Calculated properties

crystal & case & theory & remark & initial-state energy vs. neutral site plus a gas-phase H atom [eV] \\
\hline
regular Si-O bond near the interface of HfO2/nitrided SiO2 on Si(001) & 1.4 Å into the amorphous SiO2 from interface 2, the first interface of SiO2 with HfO2, total charge 0, reaction: among the atoms of Si-O + a free H atom, a step that breaks Hf-O and Hf-O and forms Hf-O, Hf-O, Hf-O and O-H & hybrid DFT (HSE06) & one path at one site in one model; may include a change elsewhere in the stack; not checked against measurements & 0.02 \\
an O vacancy near the interface of HfO2/SiO2 on Si0.75Ge0.25(001) strained to Si & 2.6 Å into the amorphous SiO2 from interface 1, the upper (001) face of Si0.75Ge0.25 against SiO2, total charge 0, reaction: among the atoms of Si-Si + a free H atom, a step that breaks Si-H and forms Si-Si and Si-H & LC-ωPBE & one path at one site in one model; the start was held apart, and is no minimum; not checked against measurements & -0.27 \\